DFT results

With vdW-DF-C09, we obtain for Bi substituting for Ca in CaPdF4 (I4/mcm) (1 in 4) (remark: doubtful: it includes the strain energy of another functional's geometry) a substitutional energy of 5.8 eV.